MgZn₂S₃ (#44) by LAK (remark: doubtful: it includes the strain energy of another functional's geometry) → ΔH_f -1.3 eV atom⁻¹
LaPdHg (#157), point defect Co_Pd (next to 6 Hg and 3 La), 1 in 9 by r2SCAN → substitution energy 1.9 eV